Simulation summary

We ran PBEsol on neutral carbon at an interstitial site in NiPtCo$_2$ (space group Pmmm) (supercell of 32 atoms) and found that its density of states within about 0.4 eV of the Fermi level is 1.125 states/eV per atom, its spin polarisation near the Fermi level is -62.38 % and its largest spin moment on one atom is 1.784 μB.

We ran PBEsol on lead incorporated on the antimony sublattice in Ti$_3$Sb (space group Pm$\bar{3}$n) (1 in every 8 substituted) and found that its density of states within about 0.4 eV of the Fermi level is 1.464 states/eV per atom.

When Zr substituting for Ti in TiGeSi (space group Fdd2) (8.33% Zr) is calculated with LDA, the density of states within about 0.4 eV of the Fermi level is 0.367 states/eV per atom.

We ran PBEsol on a neutral Ti vacancy (site 1 of 3) in Ti4CN3 (space group Pmmm) (32-atom cell) and found that its density of states within about 0.4 eV of the Fermi level is 0.300 states/eV per atom.

We ran PBEsol on cadmium incorporated on the silver sublattice in AgCo (space group R$\bar{3}$m) (1 in every 16 substituted) and found that its density of states within about 0.4 eV of the Fermi level is 1.125 states/eV per atom, its spin polarisation near the Fermi level is -72.22 %, its net spin moment of the cell is 26.64 μB and its largest spin moment on one atom is 1.779 μB.

When a neutral single vacancy (site 2 of 2) in dhcp aluminum (supercell of 48 atoms) is calculated with LDA (remark: doubtful), the density of states within about 0.4 eV of the Fermi level is 0.426 states/eV per atom.

When C54-titanium disilicide is calculated with r2SCAN, the density of states within about 0.4 eV of the Fermi level is 0.339 states/eV per atom.

When AgCuSc$_2$ (space group Fm$\bar{3}$m) is calculated with AM05, the density of states within about 0.4 eV of the Fermi level is 0.903 states/eV per atom, the highest zone-centre vibration of the computed cell is 224.2 cm⁻¹ and the energy of mixing from ScAg and ScCu in the Pm-3m structure is 23.34 meV/atom.

We ran PBE on Nb substituting for W in W (space group Im-3m) (1 in 32) and found that its density of states within about 0.4 eV of the Fermi level is 0.453 states/eV per atom.

We ran r2SCAN on SnAl$_3$ (space group I4/mmm) and found that its density of states within about 0.4 eV of the Fermi level is 0.445 states/eV per atom.

We ran PBE on a neutral sulfur interstitial in Pt$_2$SSe$_3$ (space group P$\bar{3}$m1) (supercell of 36 atoms) and found that its density of states within about 0.4 eV of the Fermi level is 0.232 states/eV per atom.

We ran r2SCAN on the neutral zirconium vacancy in ZrHfCN (space group R3m) (supercell of 28 atoms) and found that its density of states within about 0.4 eV of the Fermi level is 0.162 states/eV per atom.